We ran HSE06@PBE on an ultrathin sheet of GaS (parallel bilayer, S-on-Ga stacking) and found that its calculated energy band gap is 2.82 eV.
We ran PBE+D3(BJ) on a sheet of MoS2 (two layers, turned 180°, S over S) and found that its calculated minimum vertical band gap is 1.772 eV.